2D heterostructure GeSe/InSe
functional: HSE06 with r2SCAN's spin-orbit shift
computed band gap E$_g$ of InSe: 2.388 eV
computed band gap E$_g$ of GeSe: 1.819 eV

2D heterostructure BiOI/HfS$_2$
functional: HSE06 with r2SCAN's spin-orbit shift
computed band gap E$_g$ of HfS$_2$: 2.007 eV
computed band gap E$_g$ of BiOI: 2.015 eV